Computed values

| compound | space group | method | remark | result |
|---|---|---|---|---|
| B4NP2As | Pm, no. 6 | LDA | doubtful: it includes the strain energy of another functional's geometry | formation enthalpy -0.27 eV/atom |
| LiSrCuCl5F | P1, no. 1 | SevenNet-0 (machine-learned potential) | - | G_VRH 7.16 GPa; Young's modulus (Voigt–Reuss–Hill average) 19.52 GPa; maximum zone-centre vibrational frequency of the computational cell 398.9 1/cm; ΔE_mix vs. P312 LiSrCuF6 and P312 LiSrCuCl6 -7.590 meV/atom; ν (Hill average) 0.363; aggregate compressional wave velocity VP 3.371 km/s |